Computed values

We ran CCSD(T)//ωB97X-D3(BJ) on the gas-phase dissociative ionization e⁻ + AlCl(OEt) → Al(OEt)⁺ + Cl + 2 e⁻ (remark: not checked against measurements) and found that its E_th (thermochemical, 0 K) is 11.59 eV.
When an N atom (bonded to 2 C and Al; accepting an H bond from O; one of 2 alike) of intact adsorbed Al(NMe2)3 on α-cristobalite SiO2(101) with 4.9 single silanols per nm² (coverage 0.61 per nm²) is calculated with PBEsol ΔSCF on r2SCAN+rVV10 geometries (remark: its lab check passed, but had no case like this; at best metastable, as a reacted form is lower), the BE(N 1s) relative to E_vac of the surface prior to adsorption (single-line experimental calibration) is 403.71 eV.
When polar o-ZrO2 with 18.8% of the cations replaced by Sb and 4.69% of the O sites left vacant as compensation (stress-free, one Zr26Sb6O61 SQS, homogeneous ferroelectric reversal, oxygen shifting across the cation planes via the Pbcm phase) is calculated with r2SCAN+rVV10 (remark: not checked against measurements), the transition-state energy for polarization switching, relative to the initial polar state is 148.7 meV per formula unit, the energy offset of the reversed-polarization state from the starting state, without dopant migration is 52.9 meV per formula unit and the P_s = ΔP/2 along the c axis is 73.1 μC/cm².
We ran optB88-vdW//rev-vdW-DF2 on CH2N* dissociation to HCN* + H* on Si-terminated RhSi(011), a MnP-type structure indexed with b < a < c (remark: the same calculation in rev-vdW-DF2 missed its lab check) and found that its E_a from the adsorbed reactant is 1.03 eV.
We ran PBEsol on Cd1 La2 Rh2 (#127) (relaxed using the r2SCAN functional) and found that its ⟨v_F⟩ is 3.26 ×10⁵ m/s.
When gaseous TiCl2Br (name: bromodichlorotitanium) is calculated with ωB97M-V//ωB97X-D3(BJ), the change in cation energy upon geometry optimization from the neutral structure is -0.28 eV and the change in anion energy upon geometry optimization from the neutral structure is -0.44 eV.
When one Xe atom in organosilicate glass (SiCOH) with one methyl group to each Si (modelled as Si22C22O33H66) (at one cell's bottleneck, centred 0.87 Å from the nearest atom of the undisturbed glass, closest contact Xe to H 2.90 Å) is calculated with transition-state theory on r2SCAN+rVV10 (remark: not checked against measurements; the glass is a bond-switching model; a lower path may be missing; uncertain by an order of magnitude or more; a real film may be far more permeable), the log₁₀[P/(mol m⁻¹ s⁻¹ Pa⁻¹)] (that cell, dilute gas, 25 °C) is -21.9, the log₁₀[P/(mol m⁻¹ s⁻¹ Pa⁻¹)] (that cell, dilute gas, 200 °C) is -19.1 and the log₁₀[P/(mol m⁻¹ s⁻¹ Pa⁻¹)] (that cell, dilute gas, 400 °C) is -17.6.
When the F_i–H_i pair in Ga1 In1 O4 Zn1 (#10) (Ga and Zn ordered in rows, charge +1, spin 1/2, about C1 symmetry, nucleus: Ga with 5 O at 1.88 to 2.07 Å, 1.91 Å from the atom with the most spin) is calculated with PBEsol on HSE06 geometries (remark: a lower, rearranged state exists), the ⁶⁹Ga quadrupole coupling constant is 11.2 MHz and the net spin within the atom's Voronoi cell is -0.007 electrons.
We ran r2SCAN + one-dimensional multiphonon theory with HSE06 coupling on Pt on Hf's site in HfZrO4 (Pc) (net spin 0 μB at charge -2 and 1 μB at charge -3, in a metastable form at charge -2) (remark: it has rearranged away from the named sites; one charge is never the lowest (negative U); the carrier changes its orbital on the way; the host also self-traps holes; other routes probably dominate; such values missed their lab check badly, and real capture can be far faster) and found that its direct multiphonon-emission cross section for valence-band hole capture at 300 K, q = -3 is 8.2e-20 cm².
We ran r²SCAN on one carbon atom introduced into the amorphous WSi2 structure (in one cell, at the highest saddle of the easiest endless path, with nearby atoms Si 1.84, W 1.97, W 2.18, W 2.45 Å away) (remark: a learned potential made the glass; no mode is imaginary here, as the unstable one also moves the host) and found that its C vibrational frequency (frozen host, lowest of three modes) is 250 1/cm, its partial-Hessian vibrational frequency (only the C atom displaced, middle of three modes) is 423 1/cm and its wavenumber of the highest of three localised carbon modes in a rigid host is 853 1/cm.
We ran HSE06 on Ga_N in α-GaN (charge +2, spin 1, about C3v symmetry, nucleus: N with 4 Ga at 1.92 to 1.96 Å, 3.3 Å from the atom with the most spin, mean of 3 alike) and found that its ¹⁴N isotropic hyperfine coupling constant is 3.49 MHz, its ¹⁴N dipolar HFCC A_dip (A∥ = A_iso + 2A_dip) is 1.04 MHz, its quadrupolar coupling constant C_Q for nitrogen-14 is -0.47 MHz, its η_EFG is 0.73, its net spin within the atom's Voronoi cell is 0.036 electrons and its s-projected spin magnetization within the atom's PAW sphere is 0.003 electrons.
When Gd_In in ordered In0.125Al0.875N (#8) (alloy with ordered site occupancies) is calculated with r2SCAN with HSE06 band edges + a polaron self-interaction correction, the ZPL energy for electron capture by the +1 charge state is 3.86 eV, the lattice relaxation energy for electron capture by the +1 charge state is 0.65 eV, the mean phonon energy ħω for electron capture at q = +1 is 69 meV, the lower bound to the Huang-Rhys S factor for electron capture at a centre in charge state +1 is 9.4, the classical CC-diagram barrier to nonradiative electron trapping by a defect of charge +1 is 3.98 eV and the FWHM at 300 K of the luminescence from electron capture by a centre of charge +1 is 0.53 eV.
When gaseous ZrCpCl3⁺ (doublet, cation of: trichloro(cyclopentadienyl)zirconium) is calculated with ωB97X-D3(BJ), the net atomic charge of zirconium in the Hirshfeld scheme is 0.60 e, the Hirshfeld fragment charge of Cp is 0.68 e, the Hirshfeld q_min(Cl) is -0.10 e, the most positive Hirshfeld charge on a single Cl atom is -0.07 e, the Hirshfeld spin population on the Zr atom is 0.05 and the Hirshfeld spin on Cp is 0.81.
When HfO2 with the monoclinic P21/c structure, Ca acceptors on 3.12% of the cation sublattice, O-site vacancies (1.56%) providing charge compensation (in-plane cell vectors of the polar phase's (111) plane scaled by -2% biaxial strain, own orientation of lowest energy, one special quasi-random Hf31CaO63 cell) is calculated with LDA (remark: not checked against measurements; the monoclinic phase is strongly distorted), the mean static k value at fixed strain is 20.5, the static relative permittivity perpendicular to the film, strain fixed, long axis ~55° and twofold axis ~55° from the normal, normal in its acute angle is 19.9, the tr(ε_∞)/3 is 4.92, the smallest principal value of ε_r^S (static) is 15.6, the ε_2^S (static, ε_1^S ≤ ε_2^S ≤ ε_3^S, principal values) is 19.8 and the largest eigenvalue of the static dielectric tensor at fixed strain is 26.1.
When the reaction HfCpCl3 → Hf(C5H5)Cl2* + Cl* (with one of the surface's OH pulled off it and onto the Hf in the product's settled form; HfCpCl3 = trichloro(cyclopentadienyl)hafnium) on amorphous Al2O3 surface bearing 7.2 OH groups per nm² (1.11 nm² supercell) is calculated with rev-vdW-DF2//r2SCAN+rVV10 (remark: r2SCAN+rVV10 missed its lab check on barriers; includes a surface proton's move; one patch of a glass that a learned potential made; other bonds change too; the saddle may be that of another motion; the slab has a lower form), the E_TS − E_IS, with the adsorbed state as initial state (IS) is 0.91 eV.
When the surface reaction Co(cyclo[CCHCHCHCH])(CO)2_ads → Co(CO)2_ads + cyclo[CCHCHCHCH]_ads on Co(0001) is calculated with harmonic transition-state theory on rev-vdW-DF2 (remark: this method missed its lab check on barriers), the log10 of the forward rate coefficient in s⁻¹ at 200 °C is 4.4, the log10 of the forward rate coefficient in s⁻¹ at 300 °C is 5.9, the log10 of the forward rate coefficient in s⁻¹ at 400 °C is 6.9 and the log10 of the site-normalized backward rate constant in s⁻¹ at unit coverages, 300 °C is 10.5.
We ran HSE06 ΔSCF on HSE06+D3(BJ) geometries on an O atom (bonded to 3 Al at 1.79 to 1.99 Å; 1.6 Å into the amorphous Al2O3 from the interface) in a stack of a-Al2O3/SnO(001) heterostructure (remark: atoms' shifts narrowly missed their lab check; one small model of the interface; includes this model's interface dipole) and found that its E_B − ⟨E_B⟩ for O 1s (average taken inside the SnO) is 1.05 eV.
When an O atom (in CO; bonded to C) of reacted CO (inserted into a surface Si-N bond) on amorphous Si3N4 with 4.3 NH2 and 4.3 NH per nm² (coverage 0.86 per nm²) is calculated with r2SCAN ΔSCF on r2SCAN+rVV10 geometries (remark: not checked against measurements; one small patch, and a learned potential made the glass; the surface is metastable, as it has a lower form; other products may be lower), the O 1s binding energy shift relative to O bonded to C in gas-phase CO is -7.83 eV, the initial-state contribution to the O 1s core-level shift relative to O bonded to C in gas-phase CO is -4.48 eV and the screening term in ΔE_B(O 1s) relative to C-bound O in CO(g) is -3.35 eV.
When an ethylcyclopentadienyl (EtCp) adlayer on Ru(10-15) (surface cell area 1.35 nm²) is calculated with optB88-vdW//rev-vdW-DF2 (remark: not checked against measurements), the average formation energy per adsorbate with respect to CH4 and H2 gases, 0.7 adsorbates/nm² is 4.33 eV, the average formation energy per adsorbate with respect to CH4 and H2 gases, 1.5 adsorbates/nm² is 4.43 eV, the average formation energy per adsorbate with respect to CH4 and H2 gases, 2.2 adsorbates/nm² is 4.50 eV and the average formation energy per adsorbate with respect to CH4 and H2 gases, 3.0 adsorbates/nm² is 4.69 eV.
When the reaction MoO2Cl2 → MoO2Cl* + Cl* on bare (110) face of NiAl (0.92 nm² supercell) is calculated with r2SCAN+rVV10, the d_TS(Mo–Cl) of the bond cleaved in the reaction is 3.12 angstrom, the lower bound on the saddle-point imaginary frequency is 47 1/cm and the zero-point correction to the TS energy referenced to the separated reactants is 0.01 eV.
We ran ωB97M-V//ωB97X-D3(BJ) on the electron-attachment-induced cleavage of vapor-phase ZrOCl into neutral ZrO and the atomic chlorine anion (remark: not checked against measurements; a ground state's spin is unsure; spin-contaminated) and found that its E_th (thermochemical, 0 K) is 1.23 eV.
When the scission of the Si-N bond of Si(NH2)3-NHSiH3 (a Si3N4 model cluster) by OH⁻ in aqueous solution (3 extra explicit H2O, [etchant] = 1 M, associative pathway) is calculated with LC-ωPBE-D3(BJ)/SMD//B3LYP-D4 (remark: this method missed its lab check; in ωB97M-V/SMD it lies below a neighboring minimum, so is no barrier from that side), the G(TS3, Si-N breaking) − ΣG(isolated reactants) at 25 °C is 68.3 kJ mol⁻¹.
When the gas-phase dissociative ionization e⁻ + Ir(dmae)2 → Ir(dmae)⁺ + dmae + 2 e⁻ (dmae: 2-dimethylaminoethoxo) is calculated with PBE0-D3(BJ)//ωB97X-D3(BJ) (remark: not checked against measurements), the E_th (thermochemical, 0 K) is 11.59 eV.
We ran LAK on r2SCAN geometries on an O atom (neighbours Ga at 1.85 Å (which has 5 O), Zn at 1.97 Å (4 O), Zn at 2.02 Å (4 O), In at 2.25 Å (4 O); 2.87 Å from the defect) at an O vacancy (charge 0; the missing O was bonded to 2 In and 1 Ga; nearest metals In at 1.5 Å, In at 1.6 Å, Ga at 2.9 Å, Ga at 3.1 Å and In at 3.4 Å) in In-Ga-Zn oxide (amorphous, 3:1:2 metal atomic ratio) (remark: such values missed their lab check; a learned potential made the glass; it may ionize in a larger cell; includes a lasting rearrangement of the glass) and found that its ¹⁷O QCC (C_Q) is 3.02 MHz and its quadrupolar asymmetry is 0.70.